| Compound | Symmetry | Theory | Result |
|---|---|---|---|
| Ag1 Ga1 Hg2 Te4 | Pc, monoclinic | r²SCAN+rVV10 | density 6.99 g/cm³; cohesive energy 2.44 eV/atom |
| Al1 Be1 C1 Ca1 N1 | P3m1, trigonal | r2SCAN | density 3.06 g/cm³; energy above competing phases 157 meV/atom; cohesive energy 5.04 eV/atom |